First-principles data

1. reaction Ru(dmpd)2* → Ru(CH3C(CH)CHC(CH2)CH3)(dmpd)* + H* on Ru(0001) precovered with 0.6 dmpd per nm², 1.59 nm² cell, dmpd: 2,4-dimethylpentadienyl: optB88-vdW//rev-vdW-DF2 (remark: the same calculation in rev-vdW-DF2 missed its lab check on clean surfaces' barriers; any barrier to entering the layer is left out) TS energy vs. gas-phase reactant -1.01 eV